Q: What does DFT (r2SCAN) give for a C interstitial in TiSi2 (Cmcm) (C at its preferred site, with 3 Si and 2 Ti in its coordination shell)?
A: The nearest C–Si separation is 1.89 Å, the nearest C–Ti separation is 2.00 Å and the d(C–nearest ideal Ti site) is 1.79 Å.